Computed values

1. β-silicon nitride, aluminum–silicon defect pair (AlSi–SiN), 3-fold Si-coordinated N site, mean distance 1.73 Å, total magnetic moment 0 μB for q = +2 and 1 μB for q = +1: r2SCAN (remark: it has rearranged away from the named sites; one charge is never the lowest (negative U); such energies were too low in their lab check) classical (Franck-Condon) emission energy for radiative electron capture at charge +2 2.30 eV, vertical photoionization energy for hole emission from charge state +2 2.69 eV
2. C (Fd-3m), Si on C's site next to interstitial H, net spin 1 μB at charge 0 and 0 μB at charge -1, in a metastable form at charge -1: HSE06 (remark: the pair isn't bound at some charges; such energies were too low in their lab check) classical (Franck-Condon) emission energy for radiative electron capture at charge 0 1.34 eV, vertical defect-to-conduction-band transition energy, initial charge -1 1.65 eV, vertical emission energy for radiative capture of a hole by the defect in charge state -1 3.64 eV, vertical photoionization energy for hole emission from charge state 0 3.96 eV